{"compound": "amorphous SiO2 with 4.1 OH/nm²", "system": "(cyclopentadienyl)tris(dimethylamido)hafnium adsorbed on a full inhibitor layer of benzotriazole (bound by benzotriazole + OH* → C6H4N3* + H2O; 2.1 per nm²), 1.45 nm² supercell", "method": "HSE06-D3(BJ)//r2SCAN+rVV10", "remark": "not checked against measurements; one patch of a glass that a learned potential made; the slab has a lower form", "adsorption energy for molecular (undissociated) adsorption, negative if favorable [eV]": -1.08}
{"compound": "IGZO (InGaZnO4)", "space_group": "P2/m", "system": "V_Zn, Ga and Zn ordered in rows, charge -1, spin 1/2, about Cs symmetry, nucleus: In with 6 O at 2.14 to 2.21 Å, 3.98 Å from the atom with the most spin", "method": "r2SCAN on HSE06 geometries", "remark": "this charge is never the stable one", "quadrupolar coupling constant C_Q of ¹¹⁵In [MHz]": 147, "net unpaired spin inside the atomic Voronoi polyhedron [electrons]": 0.000}